First-principles data

r2SCAN predicts that Hf2SeS [P-3m1] has a volume of 18.0 Å³/atom. PET-OMAD-S (machine-learned potential) gives ZnRhSi2 [P4/nmm] (ε_[010] = +4.5%, uniaxial) a volume of 14.3 Å³/atom.